Computed values

At the MS-PBEl level, Sn substituting for Al in In3AlAsSb3 (space group P3m1) (1 in 4) shows an electronic DOS in a window of about ±0.4 eV centered on the Fermi energy of 0.093 states/eV per atom.
According to SOGGA11, the Si_{Al} defect (site 1 of 3) in Ca2IrPt3Al4 (space group C222) (1/12 substitution) has an electronic DOS in a window of about ±0.4 eV centered on the Fermi energy of 0.409 states/eV per atom.